First-principles data

crystal	symmetry	method	bulk modulus B [GPa]
Ge1 O6 Sb2	P312, trigonal	r2SCAN+D4	134
Li1 Pt3 Si6	Immm, orthorhombic	r2SCAN meta-GGA	154